compound, space group, method, V/N [Å³/atom]
Ni₄O₅, "C2/m, No. 12", PBE+U, 10.5
LaPtGe, "I4₁md, No. 109", PBE, 23.4
V₅O₄(PO₄)₂, "P1, No. 1", r²SCAN, 10.3
CrNiRh, "Ama2, No. 40", r²SCAN, 12.4
BeV2O6, I4/mmm, PBEsol, 22.7
SrZnIn₂Se₄, "Cmc2₁, No. 36", r2SCAN+rVV10, 27.1
LiCaAuGe, F-43m, r²SCAN, 18.5
ThPdSn, "P6₃mc, No. 186", r²SCAN, 25.4
Y₃PS₃, "R3c, No. 161", r²SCAN, 21.1
CaSnS2, I41/amd, vdW-DF-cx, 23.5
LaMnC₂, "Amm2, No. 38", r²SCAN, 14.6
Ag₂MnTeO₆, "R3, No. 146", r2SCAN+U, 12.8
BeAlB₂, "R3m, No. 160", r²SCAN, 9.9
La₃Mn₃Fe₂O₁₂, "P1, No. 1", r²SCAN, 11.5
BaHg₂Sn₂, "P6₃/mmc, No. 194", r²SCAN, 32.6
Co₆H, "P3̄1m, No. 162", r²SCAN, 9.4